When vacancy-mediated Sn diffusion in niobium(IV) carbide (space group Fm-3m) (on Nb's site, paired with a vacancy of Nb) is calculated with r2SCAN, the Bader charge on Sn at the saddle point is 1.75 e, the magnetic moment of Sn at the transition state is 0 Bohr magnetons, the saddle-point relaxation volume is 8.9 Å3 and the shortest Sn-C interatomic distance at the saddle point is 2.19 Å. When Sn migration by the interstitial mechanism in V2N (space group P-31m) is calculated with r2SCAN, the Bader charge on Sn at the saddle point is -0.86 e, the magnetic moment of Sn at the transition state is 0 Bohr magnetons, the saddle-point relaxation volume is 25.9 Å3, the shortest Sn-V interatomic distance at the saddle point is 2.35 Å and the shortest Sn-N interatomic distance at the saddle point is 2.79 Å. When an Sn atom inserted into amorphous La2O3 (charge +2, mean over cells' lowest sites) is calculated with r2SCAN (remark: a learned potential made the glass), the Bader charge of Sn is 1.23 e and the total magnetization is 0.0 Bohr magnetons. When cleavage through a sheet of Sn on Ru sites in the (0001) plane of Ru (space group P63/mmc) (3.95 Sn per nm² or 1 per 4 primitive cells of the plane, neutral cell, cut between atomic planes 2.13 Å apart, with Sn in the crystal before cleaving) is calculated with r2SCAN (remark: r2SCAN probably overstates the clean faces' magnetism), the Bader charge on Sn is 0.75 e, the closest Sn-Ru contact is 2.704 Å and the expansion perpendicular to the sheet is 0.11 Å. When an Sn atom inserted into amorphous Zr2Al2O7 (charge +2, mean over cells' lowest sites) is calculated with r2SCAN (remark: a learned potential made the glass), the Bader charge of Sn is 1.46 e and the total magnetization is 0.0 Bohr magnetons.